Task: estimate the r2SCAN+rVV10 result for monoclinic CsCuZn2Cl6 [C2/c, monoclinic].
Answer: absolute value of eQV_zz/h at the copper nucleus 39.5 MHz, highest NQR transition frequency for Cu 20.4 MHz, zz component of the Zn electric-field-gradient tensor in its principal axis system 4.22 ×10²¹ V/m², η of the EFG at Zn 0.95, absolute value of eQV_zz/h at the zinc nucleus 12.4 MHz and highest NQR transition frequency for Zn 3.32 MHz

Q: What does HSE06 give for trigonal PbCrPaO6 [P312, trigonal]?
A: The calculated smallest direct band-gap energy E_g,dir is 3.15 eV and the bandgap calculated with spin–orbit coupling (SOC) is 2.89 eV.

Q: What does r2SCAN give for orthorhombic Mg3RuGa2 [Immm, orthorhombic]?
A: The average volume per atom is 17.7 Å³ per atom.

Q: What does r2SCAN give for cubic Sc6Ga2CO [Fm-3m, cubic]?
A: The bulk modulus B is 109 GPa.